When cubic Ba6HfO8 [Fm-3m] is calculated with revPBE0+SOC, the calculated band gap is 4.66 eV. We ran DFT-r2SCAN on CsTlSnCl5Br [Imm2] and found that its calculated band gap is 2.65 eV.